[r2SCAN0] MgZnV2O6 (Amm2), spins up-up-down: maximum site-projected spin moment = 1.042 Bohr magnetons
[LDA] CoCrH6 (R-3): maximum site-projected spin moment = 2.471 Bohr magnetons
[v2-sregTM] GdCdAsO (P4/nmm), on the lattice of GdZnAsO: maximum site-projected spin moment = 6.777 Bohr magnetons
[PBEsol] Ag2FeCuP2O8 (P-4), under uniaxial strain of +1.5% in the [001] direction: maximum site-projected spin moment = 3.538 Bohr magnetons, strain-induced change in total energy = 0.074 meV/atom, uniaxial stress (tension positive) = 0.123 GPa